hybrid DFT (HSE06) gives monoclinic VFe2Se3 (P2_1/c, No. 14) a calculated band gap of 1.15 eV.
DD-r2SCANH with spin-orbit coupling predicts that monoclinic CdCa2Se3 (Cc, No. 9) has a calculated band gap of 3.96 eV.
hybrid DFT (HSE06) predicts that tetragonal ordered Mg0.8Zn0.2O (I4/m, No. 87) has a calculated band gap of 5.21 eV.
hybrid DFT (HSE06) predicts that Zn2As2O7 (C2/m) has a calculated band gap of 4.17 eV.
DFT (r2SCAN) gives orthorhombic Zr3SiN (Cmcm, No. 63) a calculated band gap of 0.00 eV.
G0W0 with spin-orbit coupling predicts that hexagonal Ba3BO3As (P6_3/mmc, No. 194) has a calculated band gap of 2.92 eV.
r2SCAN+U gives cubic AlFeCa3Si3O12 (Ia-3, No. 206) a calculated band gap of 3.02 eV.
hybrid DFT (HSE06) predicts that CsDyCdTe3 (Cmcm) (remark: 4f levels left out) has a calculated band gap of 2.19 eV.
hybrid DFT (HSE06) gives rhombohedral As2SeS2 (R-3m, No. 166) a calculated band gap of 1.21 eV. When As2SeS2 (amorphous) is measured, the optical gap is 1.79 eV (298 K, glass; edge at 15% transmission, 0.178 cm thick (absorption about 8 cm-1), optical transmission).
hybrid DFT (HSE06) predicts that monoclinic SiTeS (P2_1/c, No. 14) has a calculated band gap of 2.67 eV.
G0W0 with spin-orbit coupling gives rhombohedral ordered CdSe0.2S0.8 (R3m, No. 160) a calculated band gap of 1.89 eV.
hybrid DFT (HSE06) gives GaHf4N3 (P63/mmc) a calculated band gap of 0.00 eV.
hybrid DFT (HSE06) predicts that CdAlAsSe (R3m) has a calculated band gap of 1.94 eV.
hybrid DFT (HSE06) gives Zn32Ta15SbO72 (P3) a calculated band gap of 4.74 eV.
DFT (r2SCAN) predicts that PrPdCd (P-62m) (remark: 4f levels left out) has a calculated band gap of 0.00 eV.
hybrid DFT (HSE06) gives orthorhombic ordered CdSn0.5Ge0.5N2 (Pmn2_1, No. 31) a calculated band gap of 1.00 eV.
hybrid DFT (HSE06) predicts that cubic GaGd3O (Pm-3m, No. 221) has a calculated band gap of 0.00 eV.
G0W0 with spin-orbit coupling predicts that chalcopyrite In0.5Ga0.5P has a calculated band gap of 1.99 eV. Measurements on In0.5Ga0.5P (phase not stated) find a band gap of 1.86 eV (lattice-matched to GaAs; varies with ordering).
hybrid DFT (HSE06) predicts that AuAsN2 (I-42d) has a calculated band gap of 0.32 eV.
hybrid DFT (HSE06) predicts that monoclinic V3Si2O8 (P2_1/c, No. 14) has a calculated band gap of 0.65 eV.
hybrid DFT (HSE06) gives rhombohedral Al6C3N2 (R-3m, No. 166) a calculated band gap of 1.39 eV.
G0W0 with spin-orbit coupling predicts that orthorhombic Ti2LuNaO6 (Pmn2_1, No. 31) has a calculated band gap of 4.38 eV.
DD-r2SCANH with spin-orbit coupling gives rhombohedral CaHfB2O6 (R-3, No. 148) a calculated band gap of 8.79 eV.
hybrid DFT (HSE06) predicts that orthorhombic InBiO4 (Cmmm, No. 65) has a calculated band gap of 0.78 eV.